Computed values

We ran ωB97M-V//ωB97X-D3(BJ) on the dissociation of POF₃⁻ into POF₂⁻ and F in the gas phase (remark: not checked against measurements) and found that its fragmentation energy at 0 K is 2.83 eV.
We ran ωB97M-V//ωB97X-D3(BJ) on the gas-phase dissociation NiCp2⁻ (rearranged) → NiCp⁻ + Cp (remark: not checked against measurements; a ground state's spin is unsure) and found that its fragmentation energy at 0 K is 3.41 eV.
We ran ωB97M-V//ωB97X-D3(BJ) on the gas-phase dissociation Ta(NEtMe)⁻ → Ta⁻ + NEtMe (remark: not checked against measurements; an atom's spin-orbit lowering may be too small) and found that its fragmentation energy at 0 K is 3.76 eV.
When TaS⁺ formation from gaseous TaS₂⁺ by neutral loss of S is calculated with ωB97M-V//ωB97X-D3(BJ) (remark: not checked against measurements; a ground state's spin is unsure), the fragmentation energy at 0 K is 4.45 eV.
When the gas-phase dissociation Ge(SiMe3)Cl3⁺ → Ge(SiMe3)Cl2 + Cl⁺ is calculated with ωB97M-V//ωB97X-D3(BJ) (remark: not checked against measurements), the fragmentation energy at 0 K is 7.78 eV.
When the gas-phase dissociation GeMe2Et⁻ → GeMe2 + C2H5⁻ is calculated with ωB97M-V//ωB97X-D3(BJ) (remark: not checked against measurements; a structure keeps a stray imaginary mode), the fragmentation energy at 0 K is 3.34 eV.
When gas-phase fragmentation of the SiClBrI₂⁻ anion to Br⁻ and neutral SiClI₂ is calculated with ωB97M-V//ωB97X-D3(BJ) (remark: not checked against measurements), the fragmentation energy at 0 K is 2.03 eV.
We ran ωB97M-V//ωB97X-D3(BJ) on the gas-phase dissociation GeMe2Br⁺ → GeMe2⁺ + Br (remark: not checked against measurements) and found that its fragmentation energy at 0 K is 3.44 eV.